At the DFT-r2SCAN level, Pd6PtAg5 [Immm] shows a number of 4d electrons per palladium atom in filled states of 9.4, a band center ε_4d − E_F of occupied Pd states of -2.10 eV, a number of 5d electrons per platinum atom in filled states of 9.1, a band center ε_5d − E_F of occupied Pt states of -2.52 eV, a number of 4d electrons per silver atom in filled states of 9.8 and a band center ε_4d − E_F of occupied Ag states of -4.26 eV. At the r²SCAN+rVV10 level, Cd(NH3)2F2 [C2/m] shows a number of 4d electrons per cadmium atom in filled states of 10, an occupied Cd 4d band centre relative to the VBM of -5.71 eV, a number of 2p electrons per nitrogen atom in filled states of 4.4, an occupied N 2p band centre relative to the VBM of -4.61 eV, a number of 1s electrons per hydrogen atom in filled states of 0.4 and an occupied H 1s band centre relative to the VBM of -6.02 eV.